[TASK] Sc4Au3Ge (space group R-3m): density of states within about 0.2 eV of the Fermi energy = 0.417 states/eV per atom
[GGA-PBEsol] Ta3TiC2Sn2 (space group P3m1), (11-20) surface, 8.0 Å film: density of states within about 0.2 eV of the Fermi energy = 0.569 states/eV per atom
[vdW-DF-cx] full-Heusler TiMn2Ge: density of states within about 0.2 eV of the Fermi energy = 0.788 states/eV per atom, average band velocity magnitude at E_F = 2.180 10⁵ m/s, electron spin polarization in an energy window around E_F = -87.49 %, maximum site-projected spin moment = 1.163 μ_B
[GGA-PBEsol] Sc3Te4(001) surface (space group C2/m), 18.8 Å thin film: density of states within about 0.2 eV of the Fermi energy = 0.547 states/eV per atom
[GAM] Au3GaSn (space group P21/m), (001) surface, 8.6 Å film: density of states within about 0.2 eV of the Fermi energy = 0.416 states/eV per atom
[r2SCAN meta-GGA] WMoGe4(010) surface (space group Cmmm), 8.2 Å thin film: density of states within about 0.2 eV of the Fermi energy = 0.555 states/eV per atom
[HSE06 hybrid DFT] Ir3Pt(100) surface (space group I4/mmm), 3.8 Å thin film: density of states within about 0.2 eV of the Fermi energy = 0.986 states/eV per atom
[r2SCAN+D3(BJ)] Sc3CP (space group Cmcm): density of states within about 0.2 eV of the Fermi energy = 0.738 states/eV per atom
[HISS] Zr2GaN(11-20) surface (space group R3m), 6.4 Å thin film: density of states within about 0.2 eV of the Fermi energy = 0.528 states/eV per atom
[HSE06 hybrid DFT] TaPd6Cu5, (010) film, about 12 Å thick ({110} on the underlying tetragonal axes): density of states within about 0.2 eV of the Fermi energy = 0.243 states/eV per atom
[HSE06 hybrid DFT] Sc4Pd2AgIn(10-10) surface (space group R-3m), 5.5 Å thin film: density of states within about 0.2 eV of the Fermi energy = 0.571 states/eV per atom
[r2SCAN meta-GGA] VWRu, (100) surface slab, roughly 8 Å in thickness, outermost Ru sites occupied by Os: density of states within about 0.2 eV of the Fermi energy = 0.923 states/eV per atom
[optB86b-vdW] RuNiCu(010) surface (space group Imm2), 9.0 Å thin film: density of states within about 0.2 eV of the Fermi energy = 1.425 states/eV per atom, electron spin polarization in an energy window around E_F = -14.87 %, maximum site-projected spin moment = 0.621 μ_B
[r2SCAN meta-GGA] Ca4YSe5 (space group I4/m): density of states within about 0.2 eV of the Fermi energy = 0.242 states/eV per atom
[r2SCAN+SOC] BaIr2BAs(100) surface (space group I4mm), 6.0 Å thin film (remark: doubtful): density of states within about 0.2 eV of the Fermi energy = 0.444 states/eV per atom
[r2SCAN meta-GGA] Ca2MgPd2 (space group Immm): density of states within about 0.2 eV of the Fermi energy = 0.405 states/eV per atom